Computed values

We ran one-shot HSE06 on r2SCAN+rVV10 orbitals and geometries on an unsupported 6-cation-layer Hf0.5Zr0.5O2 (111) slab cleaved from the monoclinic P21/c phase (Hf and Zr in alternate planes, bare, doped with 1 Ge for Hf per 49 Å² cell, dopants in the second cation layer) (remark: the same calculation in r2SCAN+rVV10 missed its lab check) and found that its segregation energy from the film's middle (negative if favorable) is -0.427 eV per Ge.